Calculated properties

compound & symmetry & case & functional & remark & result \\
\hline
ZnGaInO₄ & P2/m, #10 & oxygen interstitial neighboring an oxygen interstitial, cation-ordered structure, lowest-energy configuration for each charge state & DD-r2SCAN & the pair may not be bound; not checked against measurements & relaxation volume (charge +2, Fermi level at the valence band top) 24.5 Å³; relaxation volume (charge +2, Fermi level at the conduction band bottom) 31.9 Å³; slope of the formation energy with tensile biaxial strain in the (001) plane (charge +2, Fermi level at the valence band top) -161 meV/%; slope of the formation energy with tensile strain under uniaxial stress along [100] (charge +2, Fermi level at the valence band top) -22 meV/% \\
TiCl₄/β-Mo₂N(001) (clean surface) & - & molecular adsorption, coverage 0.69 nm⁻² & r2SCAN+rVV10 & the surface is metastable, as it has a lower form & shortest bond from adsorbate Ti to surface Mo 2.83 Å; shortest bond from adsorbate Cl to surface Mo 2.48 Å; largest change in Ti-Cl bond length on adsorption 0.237 Å \\
OH-terminated amorphous SiO₂ (4.1 OH nm⁻²) & - & (cyclopentadienyl)tris(dimethylamido)hafnium adsorbed on a full inhibitor layer of butyltrihydroxysilane (bound by Si(nBu)(OH)3 + H* → SiC4H11O2* + H2O; 2.8 per nm²), less one molecule per cell,, cell footprint 1.45 nm² & transition-state theory on r2SCAN+rVV10 & not checked against measurements; a better pose may have been missed; one patch of a glass that a learned potential made; the slab has a lower form; with estimated vibrations & Arrhenius activation energy of molecular desorption (250 °C) 0.71 eV; log10 of the prefactor of molecular desorption in s⁻¹ (250 °C) 19.1; log10 of the rate constant of molecular desorption in s⁻¹ (150 °C) 10.6; log10 of the rate constant of molecular desorption in s⁻¹ (250 °C) 12.3 \\
2H-MoS2 & P63/mmc & Rh on Mo's site & DD-RSH-CAM & - & zero phonon line (electron capture at charge 0) 0.78 eV; relaxation energy (electron capture at charge 0) 0.12 eV; mean phonon energy (electron capture at charge 0) 23 meV; lower bound on the Huang Rhys factor (electron capture at charge 0) 5.4; classical barrier to nonradiative capture (electron capture at charge 0) 0.86 eV; emission peak if radiative (electron capture at charge 0) 0.65 eV \\
Si₂Cl₆/O-terminated TiN(111), O filling the next N layer, one in three O bearing H & - & molecular adsorption, coverage 1.08 nm⁻² & r2SCAN+rVV10 & an idealized termination & net Bader charge on the adsorbate 0.01 e; work function change on adsorption 0.17 eV \\
polar orthorhombic (Pca21) HfO₂ with Gd on 12.5% of the cation sites and Ta on 12.5% of the cation sites & - & fully relaxed (zero stress), one Hf₂₄Gd₄Ta₄O₆₄ SQS realization, single ferroelectric domain, Voigt axes 1 ∥ long lattice vector and 3 ∥ P counted from fluorite & GGA-PBEsol & not checked against measurements & elastic constant C11 348 GPa; elastic constant C22 376 GPa; elastic constant C33 355 GPa; elastic constant C23 126 GPa; elastic constant C13 108 GPa; elastic constant C12 141 GPa \\
O_i near the a-HfO₂/a-SiO₂ interface & - & 1.8 Å into the amorphous HfO2 from interface 2, bonded to 4 Hf at charge +2, bonded to 2 Hf + 1 Si at charge -2 & HSE & one site in one model; a metastable level; includes a wider rearrangement of the stack; the defect moves or rebonds away from this site; not converged with the cell's size; this method missed its lab check & transition level above valence band of amorphous HfO2 (+2/+1) 1.67 eV; transition level below conduction band of amorphous HfO2 (+2/+1) 3.89 eV; transition level above valence band of amorphous SiO2 (+2/+1) 2.16 eV; transition level below conduction band of amorphous SiO2 (+2/+1) 5.31 eV; transition level above valence band of amorphous HfO2 (+1/0) 0.96 eV; transition level below conduction band of amorphous HfO2 (+1/0) 4.60 eV \\
clean (0001) facet of α-Al₂O₃ & - & reaction Al* + Hhfac(g) → Al(hfac)* + H* (on O) at a top Al atom (originally bonded to 3 O), simulation cell with a 1.37 nm² cross-section parallel to the surface & r2SCAN+rVV10 & not checked against measurements & reaction energy of the ligand's uptake -3.11 eV \\
WOI* → WO* + I* on the Si-terminated tetragonal WSi₂(112) surface & - & - & harmonic transition-state theory on RPBE//rev-vdW-DF2 & the surface itself rearranges & log10 of the forward rate constant in s⁻¹ (200 °C) 6.3; log10 of the forward rate constant in s⁻¹ (300 °C) 7.3; log10 of the forward rate constant in s⁻¹ (400 °C) 8.1; log10 of the backward rate constant in s⁻¹ (300 °C, per site at unit coverages) 5.8 \\
extra Na atom in H-free amorphous silicon oxycarbide with 9% C & - & EF at midgap & HSE06 on r2SCAN geometries & not checked against measurements; the glass is a bond-switching model & most stable charge state 1 e \\
amorphous Al2SiO5 & - & reaction Si-O + H2O → Si-OH + H-O of one molecule with one Si-O bond, at one 1.61 Å bond picked as typical, with the attacked Si bonded to 4 O, and the leaving O to 2 Si at an angle of 144° to the bond & rev-vdW-DF2 on r2SCAN+rVV10 geometries & barely checked against measurements; a learned potential made the glass; other bonds change too; probably about 0.2 eV too low, to judge by coupled cluster on molecules; the search is unsure in glasses with a metal; the highest of 2 saddles; includes the molecule's move from another atom, where it may react more easily; a higher saddle may lie on the way & activation barrier (from the molecule's lowest state beside the bond) 2.45 eV \\
substrate-free brookite-type TiO₂ film ((210) orientation, 2 cation layers) & - & orientation given in the axes of a 9.2 × 5.4 × 5.1 Å cell, both faces clean & one-shot HSE06 on r2SCAN+rVV10 orbitals and geometries & not checked against measurements & surface energy (mean of both faces) 0.65 J/m2 \\